Within DD-PBE0 on HSE06 geometries, Si on Zr's site next to Ti on Zr's site in monoclinic ZrO2 in P21/c (charge -1, spin 1/2, about C1 symmetry, nucleus: Zr with 7 O at 2.06 to 2.29 Å, 3.34 Å from the atom with the most spin) is found to have a Voronoi spin population of the atom of 0.004 electrons.
Within r²SCAN on HSE06 geometries, S on O's site next to S on O's site in monoclinic HfO2 in P21/c (charge -1, spin 1/2, on the O site with 3 Hf at a mean 2.08 Å and the O site with 3 Hf at a mean 2.08 Å, about C1 symmetry, nucleus: Hf with 7 O at 2.04 to 2.28 Å, 3.35 Å from the atom with the most spin) is found to have a Voronoi spin population of the atom of 0.057 electrons.
Within PBEsol on HSE06 geometries, Ga on Si's site next to interstitial O in 4H-SiC in P63mc (4H polytype, charge 0, spin 1/2, on the quasi-cubic site of Si, about Cs symmetry, nucleus: Si with 4 C at 1.81 to 1.88 Å, 1.81 Å from the atom with the most spin, mean of 2 alike) is found to have a Voronoi spin population of the atom of 0.013 electrons.
Within PBEsol on HSE06 geometries, Au on Si's site next to Ga on Si's site in diamond cubic Si in Fd-3m (charge +1, spin 1/2, about Cs symmetry, nucleus: Si with 3 Si at 2.34 to 2.36 Å and 1 Au at 2.42 Å, with the most spin) is found to have a Voronoi spin population of the atom of 0.161 electrons.
A nearest-neighbor Mg_Hf–Hᵢ pair in ordered Hf₀.₅Zr₀.₅O₂ in #7 (polar orthorhombic phase, Hf and Zr in alternate (001) planes, charge 0, spin 1/2, about C1 symmetry, nucleus: Hf with 7 O at 2.02 to 2.27 Å, 2.27 Å from the atom with the most spin) was studied in HSE06 hybrid DFT (remark: this charge is never the stable one), where its Voronoi spin population of the atom equals -0.011 electrons, its p-orbital spin population in the atom's PAW sphere equals -0.001 electrons and its d-orbital spin population in the atom's PAW sphere equals -0.011 electrons.
A nearest-neighbor Hf_La–Zr_La pair in hexagonal La₂O₃ in #164 (charge +1, spin 1/2, about Cs symmetry, nucleus: La with 7 O at 2.39 to 2.65 Å, 4.0 Å from the atom with the most spin, mean of 2 alike) was studied in HSE06 hybrid DFT (remark: this charge is never the stable one), where its Voronoi spin population of the atom equals 0.005 electrons, its d-orbital spin population in the atom's PAW sphere equals 0.003 electrons and its f-electron spin density integrated over the atomic PAW sphere equals 0.001 electrons.
A nearest-neighbor Sc_Ga–V_N pair in wurtzite GaN in #186 (charge +2, spin 1/2, about Cs symmetry, nucleus: Sc with 3 N at 2.02 to 2.05 Å, part of the defect and with the most spin) was studied in DD-PBE0 on HSE06 geometries, where its Voronoi spin population of the atom equals 0.202 electrons.
Within DD-PBE0 on HSE06 geometries, a nearest-neighbor La_Al–Y_Al pair in α-Al₂O₃ in #167 (charge +2, spin 1, about C1 symmetry, nucleus: Y with 9 O at 2.03 to 2.83 Å, part of the defect, 6.12 Å from the atom with the most spin) is found to have a Voronoi spin population of the atom of -0.007 electrons.
A nearest-neighbor C_N–Si_N pair in β-Si₃N₄ (charge +1, spin 1/2, on the N site with 3 Si at a mean 1.73 Å and the N site with 3 Si at a mean 1.73 Å, about C1 symmetry, nucleus: Si with 3 N at 1.69 to 1.70 Å and 1 Si at 2.32 Å, 2.32 Å from the atom with the most spin) was studied in PBEsol on HSE06 geometries (remark: this charge is never the stable one), where its Voronoi spin population of the atom equals 0.156 electrons.
The Fe_Ti defect in rutile TiO₂ in #136 (charge -1, spin 5/2, about D2h symmetry, nucleus: Ti with 6 O at 1.90 to 2.05 Å, 3.51 Å from the atom with the most spin, mean of 4 alike) was studied in r²SCAN on HSE06 geometries, where its Voronoi spin population of the atom equals 0.016 electrons.
The Ga_P defect in zinc-blende InP in #216 (charge +3, spin 1/2, about Cs symmetry, nucleus: P with 4 In at 2.56 to 2.59 Å, 3.21 Å from the atom with the most spin, mean of 2 alike) was studied in PBEsol on HSE06 geometries (remark: this charge is never the stable one), where its Voronoi spin population of the atom equals 0.078 electrons.
Within HSE06 hybrid DFT, Ga on Si's site next to interstitial Na in α-quartz SiO2 in P3221 (charge +1, spin 1/2, about C1 symmetry, nucleus: Si with 4 O at 1.60 to 1.62 Å, 3.68 Å from the atom with the most spin) (remark: HSE06, which gave the structure, may spread the hole too far) is found to have a Voronoi spin population of the atom of 0.000 electrons, a p-orbital spin population in the atom's PAW sphere of -0.001 electrons and a d-orbital spin population in the atom's PAW sphere of 0.001 electrons.
A nearest-neighbor F_O–F_O pair in sinoite (Si₂N₂O) (charge -1, spin 1/2, about Cs symmetry, nucleus: Si with 1 O at 1.64 Å and 3 N at 1.72 to 1.73 Å, 3.03 Å from the atom with the most spin, mean of 2 alike) was studied in PBEsol on HSE06 geometries (remark: this charge is never the stable one), where its Voronoi spin population of the atom equals 0.011 electrons.